compound; space group; functional; net magnetization [μB/atom]
rock salt EuTe; -; r²SCAN+D4; 3.50
CePt₂; Fd3̄m, no. 227; LAK; 0.37